At the DFT (PBEsol) level, Mg3AsClI2 (Pm) shows an elastic Debye temperature of 155.2 K.
At the DFT (PBEsol) level, VLiN2 (I-42d) shows an elastic Debye temperature of 583.5 K.
According to DFT (PBEsol), TiTa2CN2 (Ama2) has an elastic Debye temperature of 508.2 K.
According to PET-OMat-S (machine-learned potential), GaNi2Pd (P4/mmm) has an elastic Debye temperature of 352.0 K.
According to DFT (PBEsol), IrYP2 (I-4m2) has an elastic Debye temperature of 369.1 K.
According to DFT (PBEsol), SnSi5 (I-4m2) has an elastic Debye temperature of 464.3 K.
At the DFT (PBEsol) level, lithium hexafluorotantalate (LiTaF6) (C2/m) shows an elastic Debye temperature of 232.7 K.
According to PET-OMAD-S (machine-learned potential), ordered NaAgBr1.5I0.5 (P4/mmm) has an elastic Debye temperature of 169.2 K.
At the BEEF-vdW level, lithium aluminum selenide (LiAlSe2) (R-3m) shows an elastic Debye temperature of 364.2 K.
According to DFT (PBEsol), ZrSi2C3 (Imm2) has an elastic Debye temperature of 543.6 K.
At the DFT (PBEsol) level, TaAsSe (Pbcm) shows an elastic Debye temperature of 299.1 K.
At the DFT (PBEsol) level, In2MgGeO6 (R-3) shows an elastic Debye temperature of 529.9 K.
According to DFT (PBEsol), BaSrAuAg (F-43m) has an elastic Debye temperature of 156.4 K.
According to DFT (PBEsol), VTa2Mo (P4/mmm) has an elastic Debye temperature of 260.1 K.
According to DFT (r2SCAN), Pd2Pt2Al (C2/m) has an elastic Debye temperature of 251.2 K.
According to DFT (PBEsol), ordered Hf0.75Zr0.25N (Cmmm) has an elastic Debye temperature of 537.9 K.